Calculated properties

Crystal; Space group; Theory; Result
hexagonal TaSnS2; P6_3/mmc, #194; r2SCAN; N(E) within ~0.2 eV of EF 0.274 states/eV per atom
rhombohedral ordered Mg0.5Zn0.5Se; R3m, #160; TASK; electron effective mass 0.20 m_0